adsorbed SiHI$_{2}$ on the Co/Si-terminated (100) surface of CoSi at a cyclopentadienyl precoverage of 1.9 nm⁻², slab cell with a surface area of 1.56 nm² / rev-vdW-DF2 / smallest bond length between Si of the adsorbate and Co of the surface 2.22 angstrom / shortest silicon-silicon bond from adsorbate to surface 2.72 angstrom / smallest bond length between H of the adsorbate and Co of the surface 1.57 angstrom / smallest bond length between I of the adsorbate and Co of the surface 2.61 angstrom / maximum I-Si bond length within the adsorbate 2.80 angstrom / r(Si–H) within the adsorbate 1.76 angstrom
SiHI$_{2}$ on the CO-modified CoSi$_{2}$(111) slab (silicon termination, initial CO surface density 3.6 per nm²), slab cell with a surface area of 1.12 nm² / rev-vdW-DF2 / smallest bond length between Si of the adsorbate and Co of the surface 2.25 angstrom / shortest silicon-silicon bond from adsorbate to surface 2.75 angstrom / smallest bond length between I of the adsorbate and Si of the surface 3.02 angstrom / maximum I-Si bond length within the adsorbate 2.60 angstrom / r(Si–H) within the adsorbate 1.50 angstrom